Computed values

Task: estimate the HSE06 hybrid DFT result for CuAgZnSiSe2Te2 (C2).
Answer: Cu₂ZnSiSe₂Te₂–Ag₂ZnSiSe₂Te₂ mixing energy (Fmm2 endmembers as reference) 5.899 meV/atom